DFT results

With PBEsol, we obtain for a neutral Al vacancy (next to 3 As and 1 P) in Ga3Al3P4As2 (Cm) (36-atom cell, from the pure elements) an E_form of 3.87 eV.

With PBEsol, we obtain for the (110) surface of SnSi3C2Ge2 (Fmm2) (4.9 Å film) a γ_surf of 0.67 J/m2.

With PBEsol, we obtain for the (11-20) surface of U2PN2 (P-3m1) (7.5 Å film) (remark: doubtful) a largest atomic spin magnetic moment of 0.976 μB.

With BEEF-vdW, we obtain for Bi substituting for Te in Cd2Zn2Se3Te (C2) (1 in 4) (remark: doubtful) a total spin magnetic moment of the cell of 0.333 μB and a largest atomic spin magnetic moment of 0.093 μB.